Relaxed structures from a DFT study of the ligand transfer F* + BCl3 → Cl* + BFCl2, which hands Cl to a top Zr atom (originally bonded to 6 F; already with 1 Cl in place of as many F) on β-ZrF4(100)

They can include metastable forms and reference structures, such as a clean host or a free molecule. Learned potentials proposed many of the starting structures, and made any amorphous part.

A slab (BCl4F127Zr32), relaxed in r2SCAN+rVV10 with the first 54 atoms held:
164
Lattice="12.5928 0 0 3.1541 12.1914 0 0 0 30" pbc="T T F"
F 8.293 0.229 6.013
F 3.203 1.425 6
F 3.574 6.325 6.014
F 11.076 7.521 6
F 10.513 4.226 6.604
F 6.764 6.041 6.618
F 5.794 10.322 6.604
F 14.638 12.137 6.618
F 1.495 4.386 6.896
F 9.369 10.482 6.896
F 5.878 0.895 7.079
F 13.751 6.991 7.079
F 4.005 3.724 7.285
F 11.879 9.819 7.285
Zr 4.113 1.719 7.613
Zr 2.83 5.574 7.57
Zr 11.987 7.815 7.613
Zr 10.704 11.67 7.57
F 10.845 2.102 8.087
F 6.126 8.197 8.088
F 8.74 5.354 8.188
F 4.021 11.45 8.188
F 11.486 5.972 8.32
F 6.767 12.068 8.32
F 4.787 5.819 8.4
F 12.66 11.915 8.4
Zr 11.532 0.152 8.48
Zr 10.416 4.125 8.471
Zr 6.812 6.248 8.48
Zr 5.697 10.221 8.471
F 7.436 0.999 9.049
F 2.662 2.151 9
F 2.717 7.094 9.049
F 10.536 8.247 9.001
F 0.376 1.393 9.327
F 5.309 2.244 9.284
F 8.855 3.015 9.265
F 12.305 3.808 9.312
F 6.688 4.335 9.289
F 8.249 7.488 9.327
F 13.182 8.34 9.285
F 4.135 9.111 9.265
F 7.586 9.904 9.312
F 14.561 10.431 9.289
F 2.225 4.56 9.396
F 10.1 10.656 9.396
F 10.72 0.757 10.428
Zr 7.088 2.545 10.386
Zr 1.327 2.974 10.4
F 10.132 5.055 10.414
F 6.001 6.853 10.428
Zr 2.369 8.641 10.386
Zr 9.201 9.069 10.4
F 5.413 11.15 10.414
F 6.209 0.959 11.449
F 14.082 7.045 11.435
F 9.703 7.286 11.448
F 1.832 1.195 11.452
F 8.642 1.645 11.49
F 3.091 3.347 11.499
F 8.028 4.055 11.46
F 13.398 4.64 11.546
F 3.92 7.74 11.487
F 10.967 9.428 11.487
F 3.31 10.154 11.458
F 8.662 10.741 11.534
F 12.281 2.462 11.568
F 5.621 3.476 11.555
F 7.561 8.556 11.562
F 13.5 9.571 11.556
Zr 9.381 5.389 12.343
Zr 4.662 11.489 12.347
F 12.212 0.102 12.368
Zr 10.609 1.464 12.369
F 10.29 3.485 12.392
F 7.492 6.193 12.367
Zr 5.886 7.562 12.366
F 5.572 9.587 12.388
F 12.964 11.782 12.741
F 5.091 5.684 12.756
F 11.389 5.68 12.773
F 6.665 11.785 12.776
F 12.473 7.882 13.143
F 10.56 11.267 13.097
F 4.612 1.789 13.167
Zr 4.302 3.815 13.177
F 2.69 5.18 13.155
Zr 13.403 5.992 13.155
Zr 12.172 9.913 13.165
Zr 8.68 12.078 13.157
F 2.181 7.379 13.945
F 1.495 0.658 13.98
F 6.912 1.229 13.995
F 9.295 1.782 13.979
F 2.655 2.843 14.043
F 13.072 4.049 14.045
F 8.617 4.333 14.022
F 9.385 6.751 13.959
F 4.576 7.889 13.97
F 8.372 10.138 14.031
F 3.889 10.432 14.014
F 11.802 1.856 14.102
F 6.237 3.638 14.059
F 7.087 7.965 14.073
F 10.544 8.935 14.053
F 14.077 9.756 14.082
F 4.851 0.175 15.095
Zr 0.973 2.325 15.149
Zr 7.82 2.716 15.12
F 4.187 4.588 15.117
F 12.752 6.293 15.097
Zr 8.852 8.4 15.133
Zr 3.097 8.826 15.122
F 12.01 10.738 15.082
F 9.627 3.204 16.081
F 4.869 9.261 16.104
F 8.256 0.976 16.246
F 2.626 1.494 16.228
F 6.042 2.209 16.193
F 1.891 3.918 16.248
F 8.078 6.757 16.199
F 3.497 7.022 16.169
F 10.479 7.546 16.23
F 13.941 8.304 16.22
F 0.273 0.683 16.297
F 9.752 9.98 16.254
F 12.185 3.044 16.514
F 7.402 4.207 16.528
F 7.441 9.136 16.465
F 15.254 10.353 16.493
Zr 4.495 1.11 17.04
Zr 12.373 7.213 17.043
Zr 11.222 11.226 17.036
Zr 3.357 5.142 17.051
F 11.461 5.345 17.121
F 13.284 11.693 17.146
F 5.419 5.722 17.153
F 6.719 11.457 17.152
F 11.966 9.286 17.328
F 4.103 3.21 17.388
F 14.09 6.059 17.443
F 9.373 12.148 17.386
Zr 10.64 3.558 17.919
Zr 7.312 5.738 17.903
Zr 5.99 9.577 17.939
Zr 15.176 11.845 17.918
F 9.257 5.271 18.213
F 4.464 11.063 18.167
F 11.233 1.509 18.256
F 7.035 7.651 18.459
F 9.021 2.79 18.587
F 4.569 8.464 18.572
F 4.369 1.081 18.914
F 3.527 5.31 18.913
F 12.158 7.216 18.907
F 11.329 11.317 18.906
F 0.967 1.153 19.235
F 6.769 4.912 19.498
F 6.813 10.145 19.538
Cl 11.827 4.025 19.908
Cl 14.497 10.74 19.85
B 1.289 1.67 20.453
Cl 2.49 2.895 20.502
Cl 0.509 1.008 21.837

A slab (BCl4F127Zr32), relaxed in r2SCAN+rVV10 with the first 54 atoms held:
164
Lattice="12.5928 0 0 3.1541 12.1914 0 0 0 30" pbc="T T F"
F 8.293 0.229 6.013
F 3.203 1.425 6
F 3.574 6.325 6.014
F 11.076 7.521 6
F 10.513 4.226 6.604
F 6.764 6.041 6.618
F 5.794 10.322 6.604
F 14.638 12.137 6.618
F 1.495 4.386 6.896
F 9.369 10.482 6.896
F 5.878 0.895 7.079
F 13.751 6.991 7.079
F 4.005 3.724 7.285
F 11.879 9.819 7.285
Zr 4.113 1.719 7.613
Zr 2.83 5.574 7.57
Zr 11.987 7.815 7.613
Zr 10.704 11.67 7.57
F 10.845 2.102 8.087
F 6.126 8.197 8.088
F 8.74 5.354 8.188
F 4.021 11.45 8.188
F 11.486 5.972 8.32
F 6.767 12.068 8.32
F 4.787 5.819 8.4
F 12.66 11.915 8.4
Zr 11.532 0.152 8.48
Zr 10.416 4.125 8.471
Zr 6.812 6.248 8.48
Zr 5.697 10.221 8.471
F 7.436 0.999 9.049
F 2.662 2.151 9
F 2.717 7.094 9.049
F 10.536 8.247 9.001
F 0.376 1.393 9.327
F 5.309 2.244 9.284
F 8.855 3.015 9.265
F 12.305 3.808 9.312
F 6.688 4.335 9.289
F 8.249 7.488 9.327
F 13.182 8.34 9.285
F 4.135 9.111 9.265
F 7.586 9.904 9.312
F 14.561 10.431 9.289
F 2.225 4.56 9.396
F 10.1 10.656 9.396
F 10.72 0.757 10.428
Zr 7.088 2.545 10.386
Zr 1.327 2.974 10.4
F 10.132 5.055 10.414
F 6.001 6.853 10.428
Zr 2.369 8.641 10.386
Zr 9.201 9.069 10.4
F 5.413 11.15 10.414
F 6.203 0.962 11.449
F 1.834 1.199 11.445
F 14.088 7.051 11.445
F 9.702 7.278 11.446
F 8.639 1.646 11.502
F 3.1 3.349 11.487
F 5.618 3.475 11.547
F 8.027 4.051 11.477
F 3.924 7.741 11.482
F 10.959 9.419 11.497
F 3.31 10.151 11.458
F 8.658 10.742 11.527
F 12.276 2.465 11.558
F 13.405 4.641 11.553
F 7.566 8.551 11.562
F 13.496 9.581 11.553
Zr 9.386 5.391 12.347
Zr 4.661 11.489 12.341
F 12.211 0.099 12.354
Zr 10.611 1.466 12.368
F 10.287 3.487 12.39
F 7.497 6.188 12.382
Zr 5.889 7.564 12.369
F 5.578 9.589 12.382
F 5.097 5.683 12.75
F 11.392 5.679 12.776
F 6.669 11.788 12.767
F 12.961 11.793 12.755
F 2.7 5.197 13.143
F 12.476 7.881 13.137
F 10.556 11.257 13.092
F 4.623 1.794 13.193
Zr 4.298 3.819 13.163
Zr 13.405 5.997 13.17
Zr 12.178 9.915 13.171
Zr 8.676 12.069 13.157
F 1.504 0.659 13.954
F 6.929 1.227 13.968
F 9.314 1.806 14.014
F 2.64 2.857 14.004
F 6.261 3.653 14.027
F 13.078 4.075 14.05
F 9.399 6.756 13.96
F 2.17 7.375 13.98
F 4.572 7.89 13.958
F 8.391 10.118 14.019
F 3.896 10.435 14.007
F 11.815 1.872 14.067
F 8.663 4.33 14.074
F 7.093 7.973 14.072
F 10.574 8.924 14.088
F 14.076 9.755 14.083
F 4.872 0.141 15.092
Zr 0.986 2.322 15.135
Zr 7.787 2.709 15.096
F 4.195 4.574 15.105
F 12.724 6.309 15.127
Zr 8.864 8.398 15.141
Zr 3.113 8.841 15.135
F 12.006 10.756 15.077
F 6.008 2.201 16.14
F 4.893 9.248 16.092
F 0.253 0.689 16.229
F 2.648 1.487 16.171
F 9.573 3.144 16.24
F 1.891 3.913 16.249
F 8.055 6.75 16.159
F 3.511 7.022 16.158
F 13.963 8.332 16.247
F 8.235 0.995 16.26
F 10.488 7.501 16.277
F 9.766 9.962 16.267
F 12.161 3.078 16.425
F 7.375 4.173 16.533
F 7.454 9.143 16.469
F 2.687 10.378 16.474
Zr 3.363 5.142 17.047
Zr 11.23 11.236 17.04
Zr 4.488 1.109 17.056
F 5.431 5.732 17.133
Zr 12.409 7.256 17.07
F 13.28 11.663 17.137
F 6.71 11.473 17.186
F 11.595 5.339 17.317
F 11.967 9.295 17.335
F 4.101 3.211 17.37
F 14.122 6.081 17.447
F 9.37 12.146 17.371
Zr 10.669 3.582 17.881
Zr 7.308 5.75 17.876
Zr 15.196 11.89 17.924
F 9.283 5.272 18.036
Zr 5.999 9.564 17.95
F 11.068 1.537 18.088
F 4.446 10.974 18.152
F 7.102 7.647 18.464
F 4.626 8.375 18.549
F 4.447 1.148 18.926
F 3.571 5.304 18.899
F 12.232 7.268 18.941
F 11.32 11.338 18.908
Cl 1.147 1.359 19.177
F 9.395 3.079 19.179
F 12.257 3.641 19.274
F 6.89 4.871 19.476
F 6.842 10.116 19.539
Cl 14.477 10.822 19.856
B 12.942 2.773 20.306
Cl 1.684 3.707 20.996
Cl 11.71 2.08 21.378

A slab (BCl4F127Zr32), relaxed in r2SCAN+rVV10 with the first 54 atoms held:
164
Lattice="12.5928 0 0 3.1541 12.1914 0 0 0 30" pbc="T T F"
F 8.293 0.229 6.013
F 3.203 1.425 6
F 3.574 6.325 6.014
F 11.076 7.521 6
F 10.513 4.226 6.604
F 6.764 6.041 6.618
F 5.794 10.322 6.604
F 14.638 12.137 6.618
F 1.495 4.386 6.896
F 9.369 10.482 6.896
F 5.878 0.895 7.079
F 13.751 6.991 7.079
F 4.005 3.724 7.285
F 11.879 9.819 7.285
Zr 4.113 1.719 7.613
Zr 2.83 5.574 7.57
Zr 11.987 7.815 7.613
Zr 10.704 11.67 7.57
F 10.845 2.102 8.087
F 6.126 8.197 8.088
F 8.74 5.354 8.188
F 4.021 11.45 8.188
F 11.486 5.972 8.32
F 6.767 12.068 8.32
F 4.787 5.819 8.4
F 12.66 11.915 8.4
Zr 11.532 0.152 8.48
Zr 10.416 4.125 8.471
Zr 6.812 6.248 8.48
Zr 5.697 10.221 8.471
F 7.436 0.999 9.049
F 2.662 2.151 9
F 2.717 7.094 9.049
F 10.536 8.247 9.001
F 0.376 1.393 9.327
F 5.309 2.244 9.284
F 8.855 3.015 9.265
F 12.305 3.808 9.312
F 6.688 4.335 9.289
F 8.249 7.488 9.327
F 13.182 8.34 9.285
F 4.135 9.111 9.265
F 7.586 9.904 9.312
F 14.561 10.431 9.289
F 2.225 4.56 9.396
F 10.1 10.656 9.396
F 10.72 0.757 10.428
Zr 7.088 2.545 10.386
Zr 1.327 2.974 10.4
F 10.132 5.055 10.414
F 6.001 6.853 10.428
Zr 2.369 8.641 10.386
Zr 9.201 9.069 10.4
F 5.413 11.15 10.414
F 6.209 0.959 11.449
F 14.083 7.046 11.436
F 9.704 7.287 11.449
F 1.831 1.195 11.451
F 8.642 1.645 11.489
F 3.092 3.345 11.5
F 8.029 4.054 11.462
F 13.396 4.641 11.543
F 3.92 7.74 11.486
F 10.967 9.431 11.487
F 3.31 10.153 11.459
F 8.665 10.741 11.536
F 12.281 2.462 11.567
F 5.622 3.476 11.557
F 7.561 8.556 11.562
F 13.5 9.572 11.555
Zr 9.381 5.389 12.343
Zr 4.661 11.488 12.346
F 12.212 0.1 12.366
Zr 10.609 1.464 12.368
F 10.29 3.485 12.393
F 7.493 6.193 12.366
Zr 5.886 7.562 12.366
F 5.572 9.587 12.388
F 12.963 11.781 12.743
F 5.092 5.684 12.753
F 11.389 5.68 12.774
F 6.665 11.786 12.776
F 2.692 5.181 13.145
F 12.475 7.882 13.143
F 10.559 11.267 13.107
F 4.613 1.79 13.17
Zr 4.303 3.817 13.178
Zr 13.404 5.992 13.154
Zr 12.172 9.912 13.166
Zr 8.678 12.078 13.16
F 1.498 0.659 13.976
F 6.912 1.235 13.988
F 9.295 1.78 13.977
F 2.661 2.847 14.048
F 13.077 4.049 14.042
F 8.618 4.331 14.026
F 9.381 6.748 13.961
F 2.183 7.373 13.955
F 4.575 7.889 13.97
F 10.538 8.932 14.046
F 8.367 10.138 14.03
F 3.891 10.433 14.015
F 11.805 1.855 14.097
F 6.235 3.643 14.067
F 7.085 7.964 14.073
F 14.081 9.754 14.077
F 4.858 0.174 15.1
Zr 0.977 2.323 15.147
Zr 7.819 2.713 15.117
F 4.185 4.608 15.113
F 12.752 6.296 15.094
Zr 8.848 8.401 15.131
Zr 3.098 8.828 15.125
F 12.013 10.721 15.09
F 9.619 3.178 16.085
F 4.872 9.264 16.103
F 8.257 0.964 16.242
F 2.629 1.487 16.226
F 6.053 2.207 16.195
F 1.889 3.92 16.247
F 8.072 6.763 16.201
F 3.505 7.031 16.185
F 10.476 7.547 16.226
F 13.936 8.309 16.219
F 0.271 0.679 16.292
F 9.751 9.976 16.254
F 12.185 3.039 16.496
F 7.412 4.207 16.54
F 7.438 9.15 16.461
F 15.25 10.352 16.495
Zr 12.37 7.215 17.039
Zr 11.217 11.22 17.04
Zr 4.505 1.12 17.051
Zr 3.351 5.142 17.053
F 11.47 5.346 17.093
F 5.413 5.706 17.204
F 6.73 11.475 17.198
F 13.276 11.672 17.157
F 11.957 9.277 17.347
F 4.106 3.211 17.356
F 14.09 6.067 17.44
F 9.374 12.143 17.387
Zr 10.644 3.575 17.902
Zr 7.325 5.741 17.912
Zr 5.989 9.578 17.943
Zr 15.167 11.855 17.917
F 4.457 11.056 18.148
F 11.191 1.51 18.234
F 9.285 5.306 18.205
F 7.039 7.655 18.451
F 4.571 8.459 18.574
F 9.042 2.85 18.665
F 4.445 1.156 18.927
F 3.473 5.229 18.924
F 12.139 7.177 18.904
F 11.324 11.313 18.911
Cl 1.313 1.462 19.333
F 11.76 3.907 19.414
F 6.841 4.955 19.545
F 6.807 10.13 19.549
Cl 14.536 10.795 19.892
B 0.764 2.347 20.801
Cl 1.748 3.656 21.315
Cl 12.004 1.745 21.678

A slab (Cl2F126Zr32), relaxed in r2SCAN+rVV10 with the first 54 atoms held:
160
Lattice="12.5928 0 0 3.1541 12.1914 0 0 0 30" pbc="T T F"
F 8.293 0.229 6.014
F 3.203 1.425 6
F 3.574 6.325 6.014
F 11.076 7.521 6
F 10.513 4.226 6.604
F 6.764 6.041 6.618
F 5.794 10.322 6.604
F 14.638 12.137 6.618
F 1.495 4.386 6.896
F 9.369 10.482 6.896
F 5.878 0.895 7.079
F 13.751 6.991 7.079
F 4.005 3.724 7.285
F 11.879 9.819 7.285
Zr 4.113 1.719 7.613
Zr 2.83 5.574 7.57
Zr 11.987 7.815 7.613
Zr 10.704 11.67 7.57
F 10.845 2.102 8.087
F 6.126 8.197 8.088
F 8.74 5.354 8.188
F 4.021 11.45 8.188
F 11.486 5.972 8.32
F 6.767 12.068 8.32
F 4.787 5.819 8.4
F 12.66 11.915 8.4
Zr 11.532 0.152 8.48
Zr 10.416 4.125 8.471
Zr 6.812 6.248 8.48
Zr 5.697 10.221 8.471
F 7.436 0.999 9.049
F 2.662 2.151 9
F 2.717 7.094 9.049
F 10.536 8.247 9.001
F 0.376 1.393 9.327
F 5.309 2.244 9.284
F 8.855 3.015 9.265
F 12.305 3.808 9.312
F 6.688 4.335 9.289
F 8.249 7.488 9.327
F 13.182 8.34 9.285
F 4.135 9.111 9.265
F 7.586 9.904 9.312
F 14.561 10.431 9.289
F 2.225 4.56 9.396
F 10.1 10.656 9.396
F 10.72 0.757 10.428
Zr 7.088 2.545 10.386
Zr 1.327 2.974 10.4
F 10.132 5.055 10.414
F 6.001 6.853 10.428
Zr 2.369 8.641 10.386
Zr 9.201 9.069 10.4
F 5.413 11.15 10.414
F 1.833 1.191 11.443
F 8.028 4.064 11.447
F 14.077 7.055 11.445
F 6.207 0.962 11.458
F 8.638 1.648 11.482
F 3.099 3.351 11.481
F 9.705 7.294 11.462
F 3.922 7.729 11.496
F 10.984 9.438 11.462
F 13.503 9.58 11.543
F 3.312 10.136 11.485
F 8.673 10.739 11.538
F 12.281 2.458 11.558
F 5.624 3.474 11.563
F 13.396 4.639 11.553
F 7.562 8.554 11.567
Zr 9.381 5.389 12.338
F 12.211 0.087 12.366
Zr 10.61 1.467 12.361
F 10.293 3.492 12.384
F 7.492 6.199 12.368
Zr 5.882 7.558 12.373
F 5.574 9.579 12.381
Zr 4.663 11.485 12.352
F 12.967 11.784 12.732
F 5.096 5.683 12.787
F 11.384 5.703 12.777
F 6.67 11.776 12.767
F 2.695 5.197 13.14
Zr 12.185 9.919 13.145
F 10.566 11.276 13.102
F 4.593 1.784 13.174
Zr 4.283 3.807 13.176
Zr 13.402 5.987 13.17
F 12.494 7.895 13.172
Zr 8.677 12.084 13.161
F 1.497 0.653 13.947
F 10.505 8.919 13.943
F 6.887 1.223 14.025
F 9.273 1.777 13.951
F 2.602 2.856 13.99
F 8.595 4.327 13.988
F 9.359 6.72 13.994
F 2.188 7.381 13.967
F 4.592 7.898 14.006
F 8.364 10.162 14.027
F 11.787 1.873 14.065
F 6.218 3.628 14.068
F 13.052 4.065 14.057
F 7.101 7.977 14.088
F 14.129 9.769 14.062
F 3.98 10.409 14.088
F 4.819 0.186 15.111
Zr 7.828 2.72 15.111
F 4.14 4.53 15.127
F 12.775 6.299 15.114
Zr 8.891 8.428 15.092
Zr 3.087 8.825 15.146
F 12.031 10.664 15.062
Zr 0.945 2.3 15.156
F 9.612 3.22 16.029
F 2.666 1.499 16.138
F 0.202 0.625 16.16
F 8.266 0.979 16.229
F 6.065 2.264 16.24
F 3.453 6.963 16.177
F 10.516 7.548 16.163
F 9.821 9.966 16.2
F 1.854 3.888 16.262
F 8.074 6.923 16.322
F 13.941 8.326 16.251
F 4.868 9.006 16.322
F 7.493 9.305 16.419
F 12.157 3.02 16.497
F 7.423 4.285 16.47
F 2.776 10.355 16.513
Zr 4.516 1.168 17.037
Zr 11.278 11.233 17.039
Zr 3.301 5.104 17.057
F 11.453 5.338 17.123
F 5.377 5.575 17.142
Zr 12.36 7.206 17.064
F 13.299 11.645 17.109
F 6.569 11.532 17.203
F 9.352 12.118 17.29
F 4.066 3.188 17.437
F 11.951 9.27 17.38
F 14.058 6.047 17.469
Zr 10.6 3.551 17.919
Zr 7.272 5.752 17.868
Zr 6.114 9.697 17.876
Zr 15.25 11.911 17.988
F 11.036 1.504 18.171
F 9.218 5.368 18.182
F 6.503 7.662 18.288
F 4.358 10.442 18.438
F 8.884 2.913 18.526
F 4.51 1.068 18.905
F 3.497 5.332 18.913
F 12.114 7.181 18.923
F 11.269 11.359 18.904
Cl 1.201 1.106 18.979
F 11.516 3.932 19.516
F 7.069 9.952 19.473
F 6.824 5.184 19.592
Cl 14.336 10.865 19.865

A slab (BCl4F127Zr32), relaxed in r2SCAN+rVV10 with the first 54 atoms held:
164
Lattice="12.5928 0 0 3.1541 12.1914 0 0 0 30" pbc="T T F"
F 8.293 0.229 6.013
F 3.203 1.425 6
F 3.574 6.325 6.014
F 11.076 7.521 6
F 10.513 4.226 6.604
F 6.764 6.041 6.618
F 5.794 10.322 6.604
F 14.638 12.137 6.618
F 1.495 4.386 6.896
F 9.369 10.482 6.896
F 5.878 0.895 7.079
F 13.751 6.991 7.079
F 4.005 3.724 7.285
F 11.879 9.819 7.285
Zr 4.113 1.719 7.613
Zr 2.83 5.574 7.57
Zr 11.987 7.815 7.613
Zr 10.704 11.67 7.57
F 10.845 2.102 8.087
F 6.126 8.197 8.088
F 8.74 5.354 8.188
F 4.021 11.45 8.188
F 11.486 5.972 8.32
F 6.767 12.068 8.32
F 4.787 5.819 8.4
F 12.66 11.915 8.4
Zr 11.532 0.152 8.48
Zr 10.416 4.125 8.471
Zr 6.812 6.248 8.48
Zr 5.697 10.221 8.471
F 7.436 0.999 9.049
F 2.662 2.151 9
F 2.717 7.094 9.049
F 10.536 8.247 9.001
F 0.376 1.393 9.327
F 5.309 2.244 9.284
F 8.855 3.015 9.265
F 12.305 3.808 9.312
F 6.688 4.335 9.289
F 8.249 7.488 9.327
F 13.182 8.34 9.285
F 4.135 9.111 9.265
F 7.586 9.904 9.312
F 14.561 10.431 9.289
F 2.225 4.56 9.396
F 10.1 10.656 9.396
F 10.72 0.757 10.428
Zr 7.088 2.545 10.386
Zr 1.327 2.974 10.4
F 10.132 5.055 10.414
F 6.001 6.853 10.428
Zr 2.369 8.641 10.386
Zr 9.201 9.069 10.4
F 5.413 11.15 10.414
F 6.195 0.955 11.434
F 1.831 1.196 11.438
F 9.709 7.284 11.45
F 8.634 1.643 11.503
F 12.272 2.462 11.546
F 3.102 3.344 11.485
F 8.026 4.052 11.474
F 14.093 7.055 11.454
F 3.926 7.74 11.481
F 10.961 9.437 11.497
F 13.495 9.588 11.545
F 3.308 10.149 11.463
F 8.666 10.741 11.529
F 5.62 3.47 11.554
F 13.404 4.637 11.562
F 7.57 8.55 11.571
Zr 9.387 5.392 12.347
Zr 4.66 11.484 12.34
F 12.206 0.096 12.365
Zr 10.608 1.468 12.364
F 10.285 3.491 12.38
F 7.5 6.191 12.376
Zr 5.888 7.562 12.373
F 5.579 9.583 12.378
F 5.102 5.682 12.751
F 11.392 5.682 12.782
F 6.67 11.779 12.769
F 12.955 11.796 12.768
F 2.705 5.204 13.124
F 12.483 7.885 13.133
F 10.556 11.258 13.137
Zr 8.679 12.073 13.146
F 4.605 1.791 13.189
Zr 4.292 3.822 13.164
Zr 13.407 6 13.178
Zr 12.186 9.911 13.169
F 1.51 0.673 13.928
F 6.927 1.267 13.914
F 9.325 1.823 14.018
F 11.822 1.917 14.033
F 2.634 2.869 14.007
F 6.227 3.662 14.045
F 9.391 6.746 13.973
F 2.162 7.354 14.028
F 4.561 7.884 13.959
F 8.371 10.111 14.014
F 3.927 10.436 14.024
F 13.089 4.094 14.078
F 8.648 4.326 14.064
F 7.088 7.948 14.096
F 10.557 8.914 14.055
F 14.11 9.746 14.063
F 4.911 0.141 15.087
Zr 0.983 2.304 15.126
Zr 7.775 2.712 15.092
F 4.167 4.596 15.116
F 12.698 6.332 15.127
Zr 8.868 8.41 15.136
F 12.037 10.675 15.095
Zr 3.12 8.846 15.16
F 12.735 0.669 16.097
F 2.641 1.444 16.126
F 4.931 9.196 16.1
F 8.227 0.929 16.179
F 6.041 2.167 16.172
F 8.127 6.734 16.217
F 3.49 7.021 16.207
F 9.788 9.989 16.242
F 9.444 3.138 16.312
F 1.865 3.875 16.272
F 10.501 7.54 16.272
F 13.929 8.37 16.264
F 12.11 3.076 16.415
F 7.271 4.239 16.465
F 7.484 9.117 16.492
F 2.764 10.36 16.502
Zr 4.475 1.072 17.042
Zr 11.272 11.239 17.042
Zr 3.326 5.111 17.057
Zr 12.398 7.266 17.069
F 6.707 11.432 17.102
F 13.323 11.613 17.09
F 11.557 5.326 17.24
F 4.108 3.175 17.331
F 5.368 5.727 17.266
F 14.088 6.069 17.425
F 9.369 12.136 17.418
F 11.931 9.303 17.456
Zr 10.743 3.565 17.884
Zr 7.293 5.738 17.866
Zr 15.256 11.972 17.932
Zr 6.001 9.569 17.956
F 10.81 1.535 18.066
F 9.223 5.053 18.126
F 4.48 10.982 18.189
F 7.091 7.624 18.467
F 4.638 8.391 18.603
F 4.269 1.069 18.904
Cl 0.892 1.574 18.882
F 3.419 5.144 18.928
F 12.198 7.199 18.937
F 11.421 11.596 18.894
F 8.734 2.668 18.996
F 6.937 4.913 19.524
F 6.942 10.117 19.496
F 11.228 3.901 19.66
Cl 14.492 10.89 19.859
B 8.376 2.059 20.169
Cl 6.698 1.826 20.424
Cl 9.623 1.625 21.262

A slab (BCl4F127Zr32), relaxed in r2SCAN+rVV10 with the first 54 atoms held:
164
Lattice="12.5928 0 0 3.1541 12.1914 0 0 0 30" pbc="T T F"
F 8.293 0.229 6.013
F 3.203 1.425 6
F 3.574 6.325 6.014
F 11.076 7.521 6
F 10.513 4.226 6.604
F 6.764 6.041 6.618
F 5.794 10.322 6.604
F 14.638 12.137 6.618
F 1.495 4.386 6.896
F 9.369 10.482 6.896
F 5.878 0.895 7.079
F 13.751 6.991 7.079
F 4.005 3.724 7.285
F 11.879 9.819 7.285
Zr 4.113 1.719 7.613
Zr 2.83 5.574 7.57
Zr 11.987 7.815 7.613
Zr 10.704 11.67 7.57
F 10.845 2.102 8.087
F 6.126 8.197 8.088
F 8.74 5.354 8.188
F 4.021 11.45 8.188
F 11.486 5.972 8.32
F 6.767 12.068 8.32
F 4.787 5.819 8.4
F 12.66 11.915 8.4
Zr 11.532 0.152 8.48
Zr 10.416 4.125 8.471
Zr 6.812 6.248 8.48
Zr 5.697 10.221 8.471
F 7.436 0.999 9.049
F 2.662 2.151 9
F 2.717 7.094 9.049
F 10.536 8.247 9.001
F 0.376 1.393 9.327
F 5.309 2.244 9.284
F 8.855 3.015 9.265
F 12.305 3.808 9.312
F 6.688 4.335 9.289
F 8.249 7.488 9.327
F 13.182 8.34 9.285
F 4.135 9.111 9.265
F 7.586 9.904 9.312
F 14.561 10.431 9.289
F 2.225 4.56 9.396
F 10.1 10.656 9.396
F 10.72 0.757 10.428
Zr 7.088 2.545 10.386
Zr 1.327 2.974 10.4
F 10.132 5.055 10.414
F 6.001 6.853 10.428
Zr 2.369 8.641 10.386
Zr 9.201 9.069 10.4
F 5.413 11.15 10.414
F 1.836 1.193 11.443
F 14.072 7.045 11.425
F 6.206 0.966 11.461
F 8.637 1.646 11.483
F 3.099 3.362 11.486
F 8.027 4.06 11.451
F 9.704 7.292 11.454
F 3.92 7.728 11.501
F 10.978 9.434 11.472
F 3.312 10.137 11.486
F 8.667 10.741 11.535
F 12.281 2.458 11.556
F 5.618 3.478 11.556
F 13.409 4.635 11.558
F 7.56 8.553 11.562
F 13.506 9.575 11.551
Zr 9.382 5.39 12.34
F 12.211 0.086 12.367
Zr 10.609 1.467 12.358
F 10.29 3.489 12.381
F 7.491 6.196 12.366
Zr 5.883 7.559 12.374
F 5.573 9.58 12.378
Zr 4.663 11.484 12.352
F 12.964 11.786 12.729
F 5.095 5.686 12.8
F 11.39 5.695 12.769
F 6.669 11.776 12.77
F 10.565 11.273 13.088
F 4.599 1.783 13.18
Zr 4.289 3.804 13.175
F 2.7 5.204 13.184
Zr 13.408 5.999 13.159
F 12.479 7.895 13.155
Zr 12.183 9.921 13.155
Zr 8.677 12.078 13.162
F 1.496 0.653 13.943
F 2.187 7.434 13.903
F 6.894 1.206 14.03
F 9.276 1.775 13.956
F 2.6 2.852 13.975
F 6.239 3.618 14.043
F 8.605 4.332 13.996
F 9.374 6.739 13.975
F 4.607 7.915 14.023
F 10.521 8.932 13.99
F 8.373 10.157 14.029
F 11.787 1.88 14.057
F 13.051 4.07 14.055
F 7.105 7.98 14.071
F 14.109 9.791 14.082
F 3.984 10.404 14.099
F 4.825 0.174 15.109
Zr 0.947 2.312 15.14
Zr 7.824 2.712 15.106
F 4.176 4.476 15.146
F 12.789 6.31 15.1
Zr 8.879 8.422 15.106
F 12.007 10.697 15.073
Zr 3.083 8.824 15.153
F 9.602 3.229 16.032
F 0.19 0.623 16.126
F 2.666 1.492 16.131
F 3.401 6.888 16.071
F 6.042 2.252 16.222
F 1.868 3.88 16.246
F 8.067 6.864 16.247
F 10.507 7.539 16.18
F 13.933 8.314 16.224
F 9.787 9.953 16.247
F 8.268 0.985 16.25
F 4.803 8.914 16.44
F 7.427 9.268 16.404
F 12.156 3.019 16.484
F 7.394 4.265 16.465
F 2.754 10.363 16.5
Zr 4.504 1.149 17.038
Zr 3.312 5.094 17.049
Zr 11.267 11.228 17.048
F 11.463 5.333 17.088
Zr 12.365 7.202 17.052
F 13.296 11.627 17.147
F 5.373 5.644 17.158
F 6.604 11.496 17.181
F 9.359 12.129 17.31
F 11.956 9.263 17.369
F 4.066 3.19 17.465
F 14.047 6.008 17.456
Zr 10.599 3.575 17.907
Zr 7.3 5.735 17.859
Zr 6.105 9.676 17.926
Zr 15.257 11.972 17.951
F 10.965 1.523 18.137
F 9.253 5.419 18.172
F 6.725 7.665 18.291
F 4.415 10.7 18.309
F 8.864 2.997 18.533
F 2.729 8.148 18.624
F 4.476 1.056 18.908
Cl 1.119 1.305 18.924
F 3.497 5.393 18.915
F 12.114 7.167 18.914
F 11.274 11.33 18.918
F 7.217 10.038 19.4
F 11.518 3.965 19.503
F 6.804 5.159 19.573
B 3.075 8.022 19.89
Cl 14.443 10.93 19.912
Cl 4.748 8.472 20.29
Cl 2.018 7.421 21.091
